DFT results

crystal, space group, functional, result
Ba1 Cu1 O7 V2, Pnma, r2SCAN+U, mean spins with what they induce (Cu) 1 μB
EuBe3O4, P-62c, r2SCAN, site moments (Eu) 6.77 μB
YZn3As3, Ama2, r2SCAN, nearest neighbours (Zn–As) 2.36 Å; nearest neighbours (Y–As) 2.92 Å
As2 C1 Ca2 Ru2, C2/m, r2SCAN, quadrupole coupling size (As) 53.0 MHz; highest NQR line (As) 28.3 MHz